Simulation summary

Crystal	System	Functional	Remark	Result
fcc Cu(001) / Al-terminated CsCl-type RuAl(001) junction	bottom-up sequence, lattice matching 13:10 (surface cells), largest strain 1.7%, in-plane rotation of close-packed rows 15° per successive crystal	RPBE	the same calculation in r2SCAN missed its lab check; an idealized interface	work of adhesion (between the lower Cu and the upper RuAl) 1.79 J/m²
the coherent interface of Ir(111) with Ru(0001)	matched at 1:1 surface cells, rotated by 0°, Ru strained by 0.5% and 0.5%	RPBE	the same calculation in r2SCAN missed its lab check; an idealized interface	work of adhesion 4.60 J/m²
fcc Rh(111) / L12 Al3Sc(111) junction	bottom-up sequence, lattice matching 13:3 (surface cells), largest strain 1.7%, in-plane rotation of close-packed rows 16° per successive crystal	RPBE	the same calculation in r2SCAN missed its lab check; an idealized interface	work of adhesion (between the lower Rh and the upper Al3Sc) 3.47 J/m²
fcc Cu(111)/hcp Ti(0001)/fcc Cu(111) junction with 4 atomic layers of Ti	stack listed bottom to top, 4:3:4 surface unit cells, maximum strain 0.4%, twist between close-packed rows of successive crystals 30° then 30°, leads twinned	DFT (PBEsol)	the same calculation in r2SCAN missed its lab check; an idealized interface	work of adhesion (between the Ti and the upper Cu) 3.64 J/m²
the fcc Cu(111) / CrB-type HfAl(001) junction	listed from the bottom up, matched at 19:6 surface cells, strained by up to 1.7%, each crystal's close-packed rows turned from the last one's by 10°	DFT (PBEsol)	the same calculation in r2SCAN missed its lab check; an idealized interface	work of adhesion (between the lower Cu and the upper HfAl) 3.08 J/m²
interface between fcc Cu(111) and MnP-type PdSi(010)	bottom-up sequence, lattice matching 24:4 (surface cells), largest strain 1.4%, in-plane rotation of close-packed rows 5° per successive crystal	DFT (r2SCAN)	this method missed its lab check; an idealized interface	work of adhesion (between the lower Cu and the upper PdSi) 2.44 J/m²
coincidence interface of Al-terminated θ-CuAl2(001) with Ti(0001)	commensurate 3:15 supercell, rotated 15°, with Ti strained 0.1%/-3.6%	DFT (PBEsol)	the same calculation in r2SCAN missed its lab check; an idealized interface; the partner is strained, as a thick film wouldn't be; the partner has distorted; the interface was relaxed in a higher electronic state; its electronic or magnetic state is unsure	work of adhesion 3.40 J/m²; work of separation (each face keeping its interfacial atoms) 3.40 J/m²
hcp Ru(0001) / 7 atomic planes of bcc Ta(110) / hcp Ru(0001) junction	layers given from bottom to top, coincidence supercell of 11:9:11 surface cells, strain ≤ 0.1%, close-packed directions rotated by 5° then 5° from one crystal to the next	DFT (r2SCAN)	this method missed its lab check; an idealized interface	work of adhesion (between the Ta and the upper Ru) 5.36 J/m²
the bcc Mo(110) / Al4-terminated Pnma Al3Ni(011) junction	listed from the bottom up, matched at 8:1 surface cells, strained by up to 2.2%, each crystal's close-packed rows turned from the last one's by 12°	DFT (r2SCAN)	this method missed its lab check; an idealized interface	work of adhesion (between the lower Mo and the upper Al3Ni) 3.73 J/m²
the coincidence interface of Cu(111) with O-terminated α-Al2O3(0001)	matched at 13:4 surface cells, rotated by 13.9°, Al2O3 strained by -4.2% and -4.2%	DFT (r2SCAN)	this method missed its lab check; an idealized interface; the partner is strained, as a thick film wouldn't be; the bare oxygen-rich face may have a lower form	work of adhesion 4.87 J/m²; work of separation (each face keeping its interfacial atoms) 5.43 J/m²
coincidence interface of NiAl(110) with two sheets of graphene	supercell with 9:20 surface unit cells, rotation angle 30°, in-plane strains in graphene of 0.8% and -1.2%	rev-vdW-DF2	the same calculation in r2SCAN missed its lab check; an idealized interface	work of adhesion 0.34 J/m²
the N-terminated rock-salt TiN(111) / bcc W(110) junction	listed from the bottom up, matched at 9:10 surface cells, strained by up to 0.9%, close-packed rows parallel	RPBE	the same calculation in r2SCAN missed its lab check; an idealized interface	work of adhesion (between the lower TiN and the upper W) 3.74 J/m²